Simulation summary

[PET-MAD-S 1.6+D3(BJ) (machine-learned potential)] YAl4N5 (R-3m), -1% biaxial strain in the (10-10) plane: strain energy E_s = 3.042 meV atom⁻¹, mean in-plane normal stress in the tension-positive convention = -5.276 GPa
[PET-OMat-S+D3(BJ) (machine-learned potential)] AgCu7O4 (No. 166), [1-100] axis strained uniaxially by -1.5%: strain energy E_s = 0.050 meV atom⁻¹, σ (uniaxial, tension positive) = -0.111 GPa
[r2SCAN] Ca2SrP2O8 (No. 166), [0001] axis strained uniaxially by +1.2%: strain energy E_s = 0.848 meV atom⁻¹, σ (uniaxial, tension positive) = 2.210 GPa
[LDA] Sn4S5Se3 (R3m), -1.5% uniaxial strain along [1-100]: strain energy E_s = 1.274 meV atom⁻¹, σ (uniaxial, tension positive) = -1.154 GPa
[r2SCAN+rVV10] Sc2Ge2Te5 (No. 164), -0.5% (11-20) biaxial strain: strain energy E_s = 0.431 meV atom⁻¹, mean in-plane normal stress in the tension-positive convention = -0.410 GPa
[PET-OMat-S (machine-learned potential)] FeAu7 (No. 139), [110] axis strained uniaxially by -2%: strain energy E_s = 0.479 meV atom⁻¹, σ (uniaxial, tension positive) = -0.389 GPa
[LDA] B2NP (No. 160), +1.6% biaxial strain in (11-20), no Poisson relaxation: strain energy E_s = 8.201 meV atom⁻¹, mean in-plane normal stress in the tension-positive convention = 9.259 GPa
[PET-OMAD-S (machine-learned potential)] InAlAsN (No. 25), +1.5% (001) biaxial strain (remark: doubtful: it relaxed to a cell whose proportions differ from the given one's by over 8%): strain energy E_s = 2.708 meV atom⁻¹, mean in-plane normal stress in the tension-positive convention = 1.548 GPa